Computed values

1. indium phosphide InP (I4/mcm): PBE DOS near E_F (about ±0.2 eV) 0.543 states/eV per atom
2. ordered Sc₀.₅Ga₀.₅N (P4/mmm), uniaxial strain ε = -2.4% along [100]: WC volume per atom 10.3 Å³/atom
3. zirconium tungsten nitride ZrWN₂ (P6̄m2): PW91 DOS near E_F (about ±0.2 eV) 0.155 states/eV per atom, Fermi velocity averaged over the Fermi surface 2.952 10⁵ m/s
4. yttrium scandium nitride YSc₆N₇ (C2/m), +1% isotropic strain within the (010) plane: TPSS volume per atom 12.1 Å³/atom
5. BaPbSn2O6 (P4/mmm), -1% uniaxial strain along [110]: PBE volume per atom 14.3 Å³/atom
6. hafnium nitride HfN (P6₃/mmc), +1% isotropic strain within the (0001) plane: PBEsol a 3.162 Å, cell length c 5.376 Å, theoretical density 13.73 g/cm^3, mean nearest-neighbour (NN) spacing 2.267 Å, distance from hafnium to the closest atom in its first coordination shell 2.267 Å, longest Hf bond length in the first coordination shell 2.267 Å; vs observed: unstrained HfN (Fm-3m): density 14 g/cm³
7. TaCoGe2Si2 (R3m): PBEsol DOS near E_F (about ±0.2 eV) 0.370 states/eV per atom
8. gadolinium osmium gallium boride Gd₂Os₂GaB₂ (C2/c): PBE+U volume per atom 16.4 Å³/atom
9. Ta2O5 (C2/m), started as C2: SevenNet-l3i5 (machine-learned potential) relative energy E_rel (reference: C2/m structure) 0.00 meV/atom
10. CrN (I4/mmm), +0.5% biaxial strain in the (001) plane: PBEsol a 2.899 Å, cell length c 4.054 Å, theoretical density 6.436 g/cm^3, mean nearest-neighbour (NN) spacing 2.027 Å, distance from chromium to the closest atom in its first coordination shell 2.027 Å, longest Cr bond length in the first coordination shell 2.050 Å; vs observed: unstrained CrN (cubic, Fm-3m): density 6.14 g/cm³ (theoretical)
11. WMoSe2Te2 (P3m1), +2% biaxial strain in the (0001) plane: rev-vdW-DF2 hole eff. mass (directional harmonic avg.) 0.930 m_0, average in-plane stress (σ_xx + σ_yy)/2 (tensile > 0) 3.388 GPa
12. manganese ruthenium arsenide MnRuAs (P6̄2m), at p = 4.5 GPa: PBEsol DOS near E_F (about ±0.2 eV) 0.548 states/eV per atom, spin polarization near the Fermi level -25.34 %, highest spin magnetic moment among all atomic sites 3.472 μB